Q: What does DFT-PBEsol give for CuBe (Pm-3m) (fully relaxed (110)[1-11] shear deformation) (remark: not checked against measurements)?
A: The engineering shear strain at the peak stress is 27 %.

Task: estimate the DFT-r2SCAN result for AuSn (P63/mmc) (NiAs-type, (0001)[2-1-10] shear, other stress components relaxed) (remark: not checked against measurements; in r2SCAN an instability sets in before the peak).
Answer: engineering shear strain at the peak stress 22.4 %

Q: What does RPBE give for Ni2Al3 (P-3m1) (D5_13, shear on the (10-11) plane in the [-12-10] direction, remaining stresses relaxed to zero) (remark: not checked against measurements; the indices depend on the axes' setting, which may be turned 180° about c from the usual one)?
A: The engineering shear strain at the peak stress is 26.2 %.

Q: What does DFT-r2SCAN give for MgF2 (P42/mnm) (rutile-type, [001] shear of (010) planes, otherwise stress-free) (remark: not checked against measurements)?
A: The engineering shear strain at the peak stress is 37.1 %.